Simulation summary

With r2SCAN+rVV10, we obtain for MnGaAlTe3Se (space group P2) a net spin moment of 0.0 μB/atom. Calculations on BaHfTe2 (space group Cmcm, no. 63) with DFT (r2SCAN) (remark: the magnetic order is undecided) yield a net spin moment of 0.0 μB/atom. With r2SCAN+U, we obtain for ZnCo2HfO6 (space group R3, no. 146) a net spin moment of 0.0 μB/atom. Calculations on La2NbAg (space group Fm-3m, no. 225) with DFT (r2SCAN) yield a net spin moment of 0.0 μB/atom. With r2SCAN+rVV10, we obtain for Au2O3Se3S (space group P-1, no. 2) a net spin moment of 0.0 μB/atom. With DFT (r2SCAN), we obtain for ZnAl2Se4 (space group Cm) a net spin moment of 0.0 μB/atom. Calculations on Nb4Ge3 (space group P-31m, no. 162) with DFT (r2SCAN) yield a net spin moment of 0.0 μB/atom. With DFT (r2SCAN), we obtain for Sr7Ru8O24 (space group P4/mmm) (remark: the magnetic order is undecided) a net spin moment of 0.5 μB/atom. With r2SCAN+rVV10, we obtain for ordered Ag3AuTe1.5S0.5 (space group R32, no. 155) a net spin moment of 0.0 μB/atom. Calculations on Pd6VSe2S6 (space group R3, no. 146) with DFT (r2SCAN) (remark: the magnetic order is undecided) yield a net spin moment of 0.1 μB/atom. Calculations on Be4BP (space group I41/amd, no. 141) with DFT (r2SCAN) yield a net spin moment of 0.0 μB/atom. Calculations on TeO (space group P21, no. 4) with r2SCAN+rVV10 yield a net spin moment of 0.0 μB/atom.